Within HSE06, Ag₄AlGa₃Se₈ (P1, No. 1) is found to have a density of 5.367 g cm⁻³, a mean nearest-neighbor separation of 2.469 Å, an a-axis lattice constant of 6.799 Å, a lattice constant b of 7.008 Å, a length of lattice vector c of 8.438 Å and a mean nearest-neighbour (NN) distance of aluminum for a coordination number of 4 of 2.403 Å.
TmPd₂In (Fm-3m, No. 225) was studied in PBEsol, where its N(E) within ~0.4 eV of EF equals 2.082 states/eV per atom, its spin polarisation of the electronic states near the Fermi level equals -75.69 % and its max. atomic spin moment ms equals 1.456 μ_B.
Within HSEsol, Hg₃ZrSe₂Br₆ (P2₁/c, No. 14) is found to have a calculated band gap of 3.00 eV.
Within PET-OMat-S (machine-learned potential), Zn₃Ga₂Ge₃N₈ (P-4, No. 81) is found to have an incompressibility of 158 GPa.
Ga substituting for Ge (site 4 of 9) in SnGe9Si2 (Cm) (1 in 27) was studied in PET-MAD-S 1.6 (machine-learned potential), where its substitution energy equals -0.21 eV.
Within MS-PBEl, WOF₃ (Cmcm, No. 63) is found to have a N(E) within ~0.2 eV of EF of 0.790 states/eV per atom.
Within r²SCAN+D3(BJ)-ATM, Ti substituting for Bi (TiBi) (site 1 of 2) in Bi₃Se₄ (R-3m, No. 166) (1 in every 12 substituted) is found to have a substitution energy of -1.48 eV.
Within r²SCAN+D3(BJ), a freestanding sheet of Ca₂HgBr₆ (C2/m, No. 12) (2 ML) is found to have a mean nearest-neighbor separation of 2.863 Å, a distance between the outermost atomic planes of 9.579 Å and a mean interlayer d-spacing of 6.336 Å.
In6Al2PtO8 (Fm-3m) was studied in HSE06, where its formation energy per atom equals -1.83 eV per atom.
The (100) surface of Ti3Al (I4/mmm) (7.9 Å film) was studied in HSE12s, where its calculated band gap equals 0.00 eV. When bulk Ti3Al (P63/mmc) is measured, the band gap is 0 eV (metallic, no gap).
Within r2SCAN, SrRh₂SiGe (P4/nmm, No. 129) is found to have a formation energy per atom of -0.83 eV per atom.
Within HSE12s, Ba₄SnSi₂Ge₉ (Cm, No. 8) (remark: doubtful: it includes the strain energy of another functional's geometry) is found to have an E_mix (ref. Ba₄Sn₃Ge₉ and Ba₄Si₃Ge₉, both Cm) of 4.705 meV per atom.